Calculated properties

Calculations on AlScO3 (space group Pm-3m) with DFT (r2SCAN) yield an average electron effective mass of 0.65 m₀.

With r²SCAN+D3(BJ), we obtain for TiPtS4 (space group P2/m) (remark: doubtful) an average electron effective mass of 1.44 m₀.

Calculations on Sn2ZnO3 (space group C2/m) with PBEsol+D3(BJ) (remark: doubtful) yield an average electron effective mass of 0.58 m₀.

Calculations on KLaSn2O6 (space group Pmm2) with DFT (PBE) yield an average electron effective mass of 0.19 m₀.